Computed values

Crystal  Symmetry  Theory  E_f [eV atom⁻¹]
YZrSe3  C2  r2SCAN+rVV10  -1.85
Sc2Ni2Ga  C2/c  r2SCAN  -0.61